Simulation summary

monoclinic SrCaIrGaO₆ (Cm); MACE-MPA-0 (machine-learned potential); heat of formation -2.06 eV atom⁻¹
trigonal Na₂IrF₆ (P-31m), neutral native Ir interstitial, 27 atoms per supercell; r2SCAN meta-GGA; calculated largest eigenvalue gap in the neighborhood of the Fermi level 1.771 eV; calculated HOMO-LUMO gap 1.771 eV
TiAl2 (P63/mmc), (10-10) surface, 4.4 Å film; HSE06 hybrid DFT; calculated band gap 0.00 eV
(110) monoclinic LiVSi₂O₆ surface (C2/c), slab thickness = 12.5 Å; DFT (PBEsol); DOS within ~0.2 eV of E_F 0.300 states/eV per atom; degree of spin polarisation around E_F 100 %; largest local spin magnetic moment μ_spin 1.681 μ_B
tetragonal Pt₂Ag₃ (I4/mmm); HSE12; calculated band gap 0.00 eV
cubic Sr₃Ni₄Ge₄ (I-43m), neutral Sr monovacancy, 33 atoms per supercell, pure elements as reference; r2SCAN meta-GGA; defect formation energy 2.12 eV
monoclinic Mo₃VSe₇Te (Cm), 2D sheet, 1L; HSEsol; calculated band gap 0.00 eV
orthorhombic Ta₂O₅ (Cmcm), neutral H interstitial, O-rich limit, 42-atom supercell; HSE06 hybrid DFT (remark: doubtful: it includes the strain energy of another functional's geometry); defect formation energy 0.56 eV
tetragonal TiAu₂ (I4/mmm), substitutional Bi on the Au site, substituted fraction x = 1/18; DFT (PBEsol); substitution energy E_sub 2.49 eV
(010) orthorhombic WMoGe₄ surface (Cmmm), slab thickness = 12.3 Å; HSE06 hybrid DFT; E_vac − E_F 4.47 eV
triclinic Ca₄MnCoTa₂O₁₂ (P-1); DFT (PBEsol); DOS within ~0.4 eV of E_F 0.164 states/eV per atom; degree of spin polarisation around E_F 48.56 %; largest local spin magnetic moment μ_spin 3.084 μ_B
(110) tetragonal Sc₃Se surface (I-4), slab thickness = 7.8 Å; N12; DOS within ~0.2 eV of E_F 1.422 states/eV per atom